{"compound": "ordered Mg₀.₅Zn₀.₅O", "space_group": "Pna2₁", "system": "temperature: 300, grain: 20, mass of: Mg, mass: 65.4", "method": "Boltzmann equation in r²SCAN, with Mg's mass set to 65.4", "orientationally averaged lattice thermal conductivity κ_lat with boundary scattering in 20 nm grains and the mass of one element changed (r²SCAN-BTE, T = 300 K) [W/(m·K)]": 9.84}